## NaN3 (C2/m)
DFT (PBEsol) results
lowest optical phonon at the zone centre (negative if imaginary): 122.1 cm⁻¹
mean electronic relative permittivity: 2.369
long-wavelength refractive index (mean over directions): 1.539
experiment: NaN3 (R-3m): electronic permittivity 2.2, refractive index 1.38 (in the basal plane)

## PbSn2SSe2 (P-3m1), -1.2% equibiaxial strain in (11-20)
PET-OMat-S (machine-learned potential) results
lowest optical phonon at the zone centre (negative if imaginary): -34.30 cm⁻¹

## CuInSe2 (P-4m2), -1% biaxial strain in the (001) plane
DFT (PBEsol) results
lowest optical phonon at the zone centre (negative if imaginary): 50.44 cm⁻¹

## Ti2N2FBr, two-dimensional crystal, in-plane strain: +1.5%, biaxial
DFT (PBEsol) results
remark: doubtful
lowest optical phonon at the zone centre (negative if imaginary): -172.5 cm⁻¹

## Co2CuAl (P4/mmm)
PET-OMat-S (machine-learned potential) results
lowest optical phonon at the zone centre (negative if imaginary): 198.7 cm⁻¹

## LiBiHf2O6 (P4/mmm)
DFT (PBE) results
lowest optical phonon at the zone centre (negative if imaginary): -233.3 cm⁻¹

## TaNbP2 (Pm)
PET-OMAD-S (machine-learned potential) results
lowest optical phonon at the zone centre (negative if imaginary): 18.41 cm⁻¹

## zinc-blende AlP (F-43m), -1% biaxial strain in the (110) plane
DFT (PBEsol) results
lowest optical phonon at the zone centre (negative if imaginary): 440.2 cm⁻¹

## CdS (P63/mmc), ε_[11-20] = -1%, uniaxial
DFT (PBEsol) results
lowest optical phonon at the zone centre (negative if imaginary): 59.12 cm⁻¹

## Ga8Te2Se5S (P3m1)
PET-MAD-S 1.6+D3(BJ) (machine-learned potential) results
lowest optical phonon at the zone centre (negative if imaginary): 12.91 cm⁻¹

## cubic ZrO2 (Fm-3m)
DFT (PBE) results
lowest optical phonon at the zone centre (negative if imaginary): 219.9 cm⁻¹

## TiHfO4 (F-43m)
DFT (PBEsol) results
lowest optical phonon at the zone centre (negative if imaginary): 41.70 cm⁻¹
mean electronic relative permittivity: 2.711
long-wavelength refractive index (mean over directions): 1.646
birefringence (extraordinary less ordinary index): 0.000
experiment: TiHfO4 (orthorhombic, Pbcn): refractive index 2.2 (film, at 550 nm, annealed, XPS Hf:Ti 0.38:0.62)

## HfPtS4 (P2/m)
PBE+D3(BJ) results
lowest optical phonon at the zone centre (negative if imaginary): -83.47 cm⁻¹

## SbPbPO6 (P312)
MACE-MPA-0 (machine-learned potential) results
lowest optical phonon at the zone centre (negative if imaginary): 72.70 cm⁻¹

## TaNbS4 (P-6m2), +1.6% equibiaxial strain in (0001)
rVV10 results
lowest optical phonon at the zone centre (negative if imaginary): 29.30 cm⁻¹

## Ba2SrHf3O9 (P4/mmm)
PW91 results
lowest optical phonon at the zone centre (negative if imaginary): 46.70 cm⁻¹